Simulation summary

| formula | space group | system | functional | remark | result |
|---|---|---|---|---|---|
| tetragonal Cu$_2$ZnPbS$_4$ | I-42m | - | PET-OMat-S (machine-learned potential) | - | compression modulus 63 GPa |
| hexagonal ScTi$_2$B$_6$ | P6/mmm | at the lattice parameters of ScV$_2$B$_6$ | HSE06 | - | calculated bandgap energy 0.00 eV |
| trigonal ZrMo$_3$Se$_2$Te$_6$ | P3m1 | - | LDA | doubtful: it includes the strain energy of another functional's geometry | E$_{form}$ -0.48 eV/atom |
| triclinic Lu$_4$Sc$_2$IrO$_{12}$ | P1 | - | vdW-DF-C09 | - | net magnetic moment μ 0.16 μ_B/atom |
| monoclinic MnAu$_8$Cu$_2$ | C2/m | - | PBEsol+DMFT | - | largest lasting magnetic moment of any d shell in the paramagnetic regime 3.847 μ_B; largest equal-time local magnetic moment of any d shell 3.934 μ_B |
| CrHgO2 | R-3m | on the lattice of CrZnO2 | TM | - | average DOS within approximately ±0.2 eV of the Fermi level 0.305 states/eV per atom; average Fermi velocity 3.610 10⁵ m/s; spin polarization around the Fermi energy 59.51 %; maximum spin magnetic moment on a single atom 2.609 μ_B |
| GeMgSe2 | Cmc21 | - | PET-OMat-S (machine-learned potential) | - | lowest optical-branch frequency at the BZ center (negative for an imaginary mode) 31.15 1/cm |
| triclinic Ag$_3$AuCd$_2$O$_8$ | P-1 | - | HSE06 | - | calculated bandgap energy 2.20 eV |
| In5Au2SnSb | Imm2 | - | PET-OMat-S (machine-learned potential) | doubtful: it relaxed to a cell whose proportions differ from the given one's by over 8% | volume 27.7 Å^3/atom |
| cubic HfMnRhGe | F-43m | - | LDA | doubtful: the gap is so narrow that the bands may be crossed or inverted | calculated direct gap E$_g$,dir 0.117 eV |
| monoclinic Zn$_2$LaAuTe$_4$ | P2/m | at 4 GPa | PBEsol | doubtful: the cells may differ in a second way, such as a distortion that only some of them made, so their differences needn't come from the stated change | volume 24.7 Å^3/atom |
| CPb3 | Pmmn | - | LDA | doubtful: it includes the strain energy of another functional's geometry | E$_{form}$ 0.93 eV/atom |